Calculated properties

Within DFT (PBEsol), the Ca$_{2}$YGa$_{6}$(10-10) surface [No. 191] (19.0 Å film) is found to have a workfunction of 4.07 eV.

Within HSEsol, the CoCu$_{2}$(11-20) surface [No. 187] (7.4 Å film) is found to have an electronic DOS in a window of about ±0.2 eV centered on the Fermi energy of 0.280 states/eV per atom and a largest local magnetic moment (spin contribution) of 2.149 μB.

A neutral Ge vacancy (site 6 of 7) in Ge$_{11}$Si [No. 146] (48-atom cell, Si-rich) was studied in SevenNet-0 (machine-learned potential), where its formation energy equals 1.18 eV.

Bi at the Te position (site 1 of 4) in a sheet of Sb$_{2}$STe$_{2}$ (1 in 8) was studied in r2SCAN meta-GGA, where its workfunction equals 5.11 eV.

Within DFT-LDA, the (100) surface of TiVO4 [Pmma] (7.6 Å film) is found to have a workfunction of 4.95 eV.

A neutral Ga vacancy (site 3 of 6) in Ga$_{8}$N$_{7}$P [No. 8] (32-atom cell, from the pure elements) was studied in MS1 (remark: doubtful: it includes the strain energy of another functional's geometry), where its formation energy equals 3.45 eV.

Within HSE06 hybrid DFT, Au at the Mg position (site 2 of 2) in ordered Mg$_{0.5}$Hg$_{0.5}$S [No. 8] (1 in 8) is found to have an energy of substitution of 4.25 eV.

Within PET-OMat-S (machine-learned potential), the CrPdAs(10-10) surface [No. 189] (11.2 Å film) is found to have a specific surface energy of 0.89 J m-2.